crystal  case  method  remark  log10 of the equilibrium site occupancy (fraction of sites) by the intact molecule at 250 °C, neglecting reactions
NH-terminated TiN(111) (a full NH monolayer on the sites of the next N layer)  bis(cyclopentadienyl)ruthenium adsorbed, 10 Pa gas pressure, 0.93 nm² cell  transition-state theory on r2SCAN+rVV10  not checked against measurements  -7.1
aminated m-HfO2(001) (3.8 μ-NH2 and 3.8 μ-OH per nm²)  MoO2Cl2 adsorbed, 10 Pa gas pressure, 1.06 nm² cell  transition-state theory on ωB97M-V//r2SCAN+rVV10  not checked against measurements; the slab has a lower form  0.0
bare W(110)  tetrakis(dimethylamido)hafnium adsorbed on a full inhibitor layer of 1-octanethiol (bound by OctSH → C8H17S* + ½ H2; 6.1 per nm²), 1.48 nm² cell, gas at 10 Pa  transition-state theory on optB88-vdW//r2SCAN+rVV10  not checked against measurements; with estimated vibrations  -9.4
OCH3-covered SiO2(101) in the α-cristobalite phase with an areal density of 4.9 OCH3/nm²  HfCl4 adsorbed, 10 Pa gas pressure, 1.63 nm² cell  transition-state theory on r2SCAN+rVV10  not checked against measurements  -3.7
bare Cu(111)  tricarbonyl(trimethylenemethane)ruthenium adsorbed on a full inhibitor layer of isopropanol (bound by iPrOH → C3H7O* + ½ H2; 3.4 per nm²), less one molecule per cell,, 1.48 nm² cell, gas at 10 Pa  transition-state theory on optB88-vdW//r2SCAN+rVV10  not checked against measurements; it binds more strongly between the inhibitors; rates may be too high at low temperature; the inhibitors move aside, over an unknown barrier; with estimated vibrations  -14.1